Computed values

crystal & symmetry & case & method & remark & result \\
\hline
SiC & P6$_3$mc, hexagonal & vacancy on the Si sublattice at the C core of the 90° Shockley partial in the basal plane, 4H polytype, Burgers vector 1/3⟨1-100⟩, line along ⟨11-20⟩, glide plane (0001), core structure: glide set, with the single-period reconstruction, one defect per 12.3 Å of line & r2SCAN & this method missed its lab check in Si; may include the metastable core's own relaxation; a neighbour fills the vacancy at the core or in the bulk & defect–dislocation binding energy at E$_F$ = E$_V$ + 0.51 eV, positive for attraction 3.02 eV; defect–dislocation binding energy at E$_F$ = E$_V$ + 2.07 eV, positive for attraction 3.00 eV \\
quartz (SiO$_2$) & P3$_2$21, trigonal & defect pair of a Zr atom occupying a Si lattice site and an O self-interstitial ($\mathrm{Zr_{Si}}$–$\mathrm{O_{i}}$), charge +2, spin 1, about C1 symmetry, nucleus: O with 2 Si at 1.61 to 1.62 Å, 2.57 Å from the atom with the most spin & r²SCAN on HSE06 geometries & in a test radical the isotropic part was over 25% off the all-electron value & ¹⁷O isotropic hyperfine coupling constant -1.81 MHz; anisotropic part b of the ¹⁷O hyperfine interaction (A∥ = a$_{iso}$ + 2b) -1.86 MHz \\
gas-phase reaction (LiI)2 → 2 LiI & - & - & CCSD(T)//ωB97X-D3(BJ) & not checked against measurements & bond dissociation energy (BDE) at 0 K 1.90 eV \\
Mo(110) (clean surface) & - & reaction MoOF4 → MoOF3* + F* at a full inhibitor layer of butanethiol (bound by BuSH → C4H9S* + ½ H2; 5.9 per nm²), less one molecule per cell,, 1.54 nm² slab cell, gas phase at 10 Pa & transition-state theory on rev-vdW-DF2//r²SCAN+rVV10 & not checked against measurements; from a constrained structure, not a true saddle; the adsorbed precursor is ionized, so this holds only at about one per cell; the inhibitors move aside, over an unknown barrier; the top may be a constrained point on the way into the layer; with estimated vibrations & log10 of the first-order rate constant for reaction of the adsorbed species, in s⁻¹, at 400 °C 8.2 \\
β-Ga$_2$O$_3$ & - & defect pair of a N atom occupying an O lattice site and a N atom occupying an O lattice site (NO–NO), charge -1, spin 1/2, on the O site with 3 Ga at a mean 1.87 Å and the O site with 3 Ga at a mean 1.87 Å, about C2h symmetry, nucleus: O with 3 Ga at 1.86 to 1.94 Å, 3.07 Å from the atom with the most spin, mean of 4 alike & HSE06 & this charge is never the stable one & ¹⁷O HFC principal value A$_{ii}$ (lowest in magnitude) -0.27 MHz; oxygen-17 hyperfine interaction tensor eigenvalue with the middle absolute value -0.29 MHz; oxygen-17 hyperfine interaction tensor eigenvalue farthest from zero -3.61 MHz; core-polarization contribution to the ¹⁷O isotropic hyperfine coupling constant 0.76 MHz \\
initially clean monoclinic HfO$_2$(-111) with 10.7 O atoms per nm² replaced by S & - & reaction O(surface) + 1/2 S2(g) → S(surface) + 1/2 O2(g), 1.31 nm² surface cell & rev-vdW-DF2//r²SCAN+rVV10 & not checked against measurements; a rebuilt layer, which a real surface needn't reach & mean ΔE$_{rxn}$ from zero up to this coverage 2.18 eV \\
complexation equilibrium [Co(H$_2$O)$_6$]²⁺ + C$_2$H$_4$NO$_2$⁻ ⇌ [Co(C$_2$H$_4$NO$_2$)(H$_2$O)$_4$]⁺ + 2 H$_2$O in water & - & ligand, in any protonation state: glycinate & LC-ωPBE-D3(BJ)/SMD//B3LYP-D4 with no outer waters & the same calculation in ωB97M-V/SMD missed its lab check; the method's mean absolute error on like measurements is 8.8 log units & lg K for complex formation at 25 °C 14.7 \\
SiH$_2$F$_2$ adsorbed on the Ni/Si-terminated NiSi(111) surface & - & - & rev-vdW-DF2 & - & F–Si bond length in the adsorbate 1.60 angstrom; longest Si-H bond length in the adsorbate 1.49 angstrom \\
Ta & Im-3m, cubic & migration of a substitutional Ru impurity atom into a neighboring V_Ta, hop length 2.86 Å, hop vector (0.5, 0.5, 0.5) in units of the lattice vectors a, b, c & r²SCAN + a wind-force scattering model & this method missed its lab check; its sign is often wrong in transition metals & wind effective valence times resistivity, K, with the current parallel to the atomic jump (negative sign for a wind force along the electron flow) 91 micro-ohm cm \\
gas-phase reaction Ni(CO)3(PMe3) → Ni(CO)2(PMe3) + CO & - & - & a collision-limit estimate on ωB97M(2)//PBE0-D3(BJ) & not checked against measurements & log10 k$_∞$ (s⁻¹), upper bound, 200 °C 0.4; log10 k$_∞$ (s⁻¹), upper bound, 300 °C 3.6; log10 k$_∞$ (s⁻¹), upper bound, 400 °C 5.8 \\
Y-substituted wurtzite GaN (33.3% cation-site substitution) & - & (0001)-oriented film at 0% biaxial strain, single Ga$_{32}$Y$_{16}$N$_{48}$ special quasirandom structure & r²SCAN+rVV10 & not checked against measurements & c-axis longitudinal speed of sound under open-circuit conditions 6.54 km/s \\
H atom loss from gaseous SiH$_3$(NSi$_2$H$_6$) to form SiH$_2$(NSi$_2$H$_6$) & - & - & ωB97M-V//ωB97X-D3(BJ) & not checked against measurements & bond dissociation energy (BDE) at 0 K 3.90 eV \\
an extra K atom in fluorosilicate glass (SiOF) with 7% F & - & charge +1, mean over cells & r²SCAN+rVV10 on r²SCAN geometries & not checked against measurements; the glass is a bond-switching model & E$_m$ for migration 10 Å away from the lowest-energy site 0.97 eV \\
amorphous In-Ga-Zn oxide (In:Ga:Zn = 4:1:1) & - & O atom (bonded to 3 In and 1 Ga; 2.84 Å from the defect) at interstitial H (charge -1; as H on metal; nearest metals In at 1.7 Å, In at 2.1 Å, In at 3.1 Å, Ga at 3.2 Å and Ga at 3.4 Å) & HSE06 on r²SCAN geometries & such values missed their lab check; a learned potential made the glass; usually not the lowest form at this charge & nuclear quadrupole coupling constant C_Q of ¹⁷O -2.64 MHz \\
gaseous Si(CH2Ph)(OMe)3 & - & - & PBE0-D3(BJ) & - & distance from the central Si to the ligand C atom 1.865 angstrom; shortest Si-O distance, centre to ligand 1.630 angstrom; r$_{max}$(Si–O), central atom to ligand 1.641 angstrom; IAO net atomic charge on the central silicon atom 1.70 e; central-atom Si charge from Bader charge analysis 3.17 e \\
AlMo$_3$ & Pm-3n, cubic & O hopping between interstitial positions & r²SCAN+rVV10 on rescaled r²SCAN geometries & not checked against measurements & E$_m$ (3D diffusion, without ZPE) 0.47 eV; energy barrier to diffusion in 3D with zero-point vibrational energy from r2SCAN 0.44 eV \\
the product complex of the gas-phase ligand exchange Ni(acac)2 + AlCl3 → Ni(acac)Cl + Al(acac)Cl2 & - & triplet; acac: acetylacetonate & r²SCAN-D4//ωB97X-D3(BJ) & not checked against measurements; a ground state's spin is unsure & ΔH(298 K) relative to separated reactants -190.6 kJ/mol \\
CO adsorbed on Co/Si-terminated CoSi(100) precovered with 3.8 CO per nm² & - & surface cell area 1.56 nm² & RPBE//rev-vdW-DF2 & the same calculation in rev-vdW-DF2 missed its lab check on clean surfaces & adsorption energy E$_{ads}$ (negative = bound) -1.69 eV \\
dangling bond on twofold Si-coordinated N with H added near the Si$_3$N$_4$/Si(001) interface & - & a-Si$_3$N$_4$ side of interface 2, d = 0.6 Å & r2SCAN & one site in one model; this method missed its lab check & relaxed N-H bond length, charge 0 1.016 angstrom; harmonic N-H bond-stretching frequency, q = 0 3323 cm⁻¹; anharmonically corrected N-H stretching frequency, q = 0 3080 cm⁻¹; harmonic N-D stretch wavenumber at charge state 0 2428 cm⁻¹; N-D stretch frequency including anharmonicity, defect charge 0 2299 cm⁻¹ \\
low-density a-InGaZnO$_4$ model with ρ = 5.24 g·cm⁻³ & - & O atom (bonded to 3 In and 1 Zn; 3.80 Å from the defect) at an O vacancy holding one H (charge +1; as H on metal; the missing O was bonded to 2 In and 1 Zn; nearest metals In at 2.0 Å, In at 2.1 Å, Zn at 2.2 Å, Zn at 3.1 Å and Ga at 3.2 Å) & r2SCAN & such values missed their lab check; a learned potential made the glass & nuclear quadrupole coupling constant C_Q of ¹⁷O 4.00 MHz; electric field gradient asymmetry parameter 0.37 \\
initially bare Ge(100), with buckled dimers (p(2×2)), after adsorbing 6.3 HCl per nm² & - & removal of one surface atom as GeCl4(g), 1.28 nm² cell & r²SCAN+rVV10 & not checked against measurements; a rebuilt layer, which a real surface needn't reach; an upper bound & minimum removal energy over the sites sampled, any ligands coming from the surface 2.44 eV \\
(0001) face of ruthenium with 25% of its hcp hollows filled by oxygen in a 2×2 superstructure & - & F atom (bonded to W, and to Ru of the surface; one of 2 alike) of intact adsorbed WF6, coverage = 0.99/nm2 & r²SCAN ΔSCF on r²SCAN+rVV10 geometries & its lab check passed, but had no case like this; partly dissociated, with a bond stretched by over 18%; a bond of the surface opens & F 1s XPS peak position on a Fermi-referenced binding-energy scale calibrated with one measured line 683.30 eV \\
O vacancy in amorphous In–Ga–Zn–O with a cation ratio In:Ga:Zn of 1:1:2 & - & E$_F$ at the CBM, referenced to ½O$_2$ & HSE06 (relaxed in HSE06) & a learned potential made the glass; not checked against measurements; some of its traps are shallow in r2SCAN, and may ionise in a larger cell & σ(E$_f$) over sites, q = 0 0.41 eV \\
the gas-phase dissociative ionization e⁻ + CrOBr3 → CrBr3⁺ + O + 2 e⁻ & - & - & CCSD(T)//ωB97X-D3(BJ) & not checked against measurements; some of this molecule's thresholds have a large triples correction; a ground state's spin is unsure & minimum energy thermochemically required for the reaction at 0 K 14.14 eV \\